First-principles data

the reaction CH3C(C)C(C)CH* + O* → CH2C(C)C(C)CH* + OH* on Ru(10-11) / RPBE//rev-vdW-DF2 (remark: not checked against measurements) / reaction energy for separately adsorbed reactants and products: 0.56 eV
dissociative ionization of gaseous GaHFCl into GaHF + Cl⁺ + 2 e⁻ by electron impact / r2SCAN-D4//ωB97X-D3(BJ) (remark: not checked against measurements) / thermodynamic threshold (T = 0 K): 17.32 eV
Co1 Si1 (space group P2_13, no. 198), free-standing (100) slab, 0.66 nm thick,, 12 atomic layers, Co/Si termination on both surfaces, each cut 0.87 Å above the next Co/Si layer, ordered H adlayer on the top surface at 5.2 atoms/nm², T = 300 K, transport along the higher-conductance in-plane <100> direction / PBEsol on rescaled r2SCAN geometries (remark: not checked against measurements) / ballistic conductance divided by width (Gb/W): 3.47 G₀/nm / ballistic electrical conductance divided by cross-section area: 0.408 ×10¹⁵ S/m² / specific ballistic conductance (G/A) divided by its bulk value: 5.40 / CRTA conductivity divided by the bulk value at identical τ: 4.50 / ratio of majority-spin to total ballistic conductance: 48 %
splitting of surface-bound SiH3SiH2SiH2 into surface-bound SiH2SiH2 and SiH3 on the Si-terminated (210) face of TiSi (b shortest, a longest) / RPBE//rev-vdW-DF2 (remark: not checked against measurements; an adsorbate has partly split) / reaction energy for separately adsorbed reactants and products: -0.24 eV
Cu(110) slab, initially bare, with F surface coverage of 2.8 atoms per square nanometre, removal of one surface atom as CuF2(g), in-plane supercell area: 0.72 nm2 / r2SCAN+rVV10 (remark: not checked against measurements; an upper bound) / removal energy of the most easily removed site found, with surface species providing any ligands: 4.69 eV
monoclinic HfO2 (space group P2_1/c, no. 14), Sn substitutional on Hf, defects of charge -2 at 1 x 10^20 /cm^3, no scattering by free electrons or holes, axis convention c > b > a / HSE06 (partly with r2SCAN force constants) + T-matrix and Boltzmann transport (remark: the same calculation in r2SCAN missed its lab check on dopants that give free carriers; the defect's scattering is probably a little low; the host's anharmonic force constants fit less well than usual) / a-axis phonon thermal conductivity at 300 K: 11.2 W/mK / lattice thermal conductivity along the b axis at 300 K: 11.9 W/mK / κ_lat normal to the ab plane at 300 K: 9.45 W/mK
amorphous In-Ga-Zn oxide (In:Ga:Zn = 2:1:2), In atom (neighbours O at 2.10, 2.12, 2.13, 2.20, 2.21 and 2.60 Å; nearest metal Ga at 2.92 Å; 4.95 Å from the defect) at an O vacancy (charge +1; the missing O was bonded to 1 In, 1 Ga and 1 Zn; nearest metals Ga at 1.9 Å, Zn at 2.1 Å, Zn at 2.6 Å, In at 3.0 Å and Ga at 3.7 Å) / r2SCAN (remark: a learned potential made the glass; this form is never the stable one in HSE06) / s-orbital spin population in the atom's PAW sphere: 0.004 electrons / p-orbital spin population in the atom's PAW sphere: 0.005 electrons / d-projected spin population within the atomic PAW sphere: 0.002 electrons
monoclinic ZrO2 (space group P21/c), As on O's site, charge +2, spin 1/2, on the O site with 3 Zr at a mean 2.09 Å, about C1 symmetry, nucleus: O with 4 Zr at 2.14 to 2.31 Å, 2.81 Å from the atom with the most spin / r2SCAN on HSE06 geometries (remark: this charge is never the stable one) / ¹⁷O CQ: 0.63 MHz / net unpaired spin inside the atomic Voronoi polyhedron: 0.046 electrons
restructured a-Si3N4 with NH2 and NH groups after adsorption of 1.7 HCl molecules per nm², removal of one surface atom as NH3(g), in-plane supercell area: 1.16 nm2 / rev-vdW-DF2//r2SCAN+rVV10 (remark: not checked against measurements; a rebuilt layer, which a real surface needn't reach; an upper bound; one patch of a glass that a learned potential made) / removal energy of the most easily removed site found, with surface species providing any ligands: 2.56 eV
amorphous-phase InGaZnO4, Ga atom (bonded to 5 O; 3.85 Å from the defect) at an O vacancy holding two H (charge +2; as one H on metal and a hydroxyl; the missing O was bonded to 2 In, 1 Ga and 1 Zn; nearest metals Ga at 2.0 Å, In at 2.2 Å, Zn at 2.5 Å, In at 2.5 Å and Zn at 3.2 Å) / HSE06 on r2SCAN geometries (remark: such values missed their lab check; a learned potential made the glass) / ⁷¹Ga quadrupole coupling constant (C_Q): -16.3 MHz
gold cluster (n = 3) on a bare TaN(100) substrate in the distorted cubic phase, unreacted adsorbed state / PBEsol (remark: the same calculation in r2SCAN+rVV10 missed its lab check; a soft, vacancy-free slab, unlike the real crystal) / energy of the heaped or upright form less the flat-lying form: 0.95 eV
initially bare NiSi(010), in the setting Pnma, whose b is the shortest axis, after adsorbing 0.9 I per nm², reaction I(g) → I(surface), 1.13 nm² cell / rev-vdW-DF2//r2SCAN+rVV10 (remark: not checked against measurements; the starting surface has a lower form) / average ΔE of reaction over the coverage range from zero to the present coverage: -2.73 eV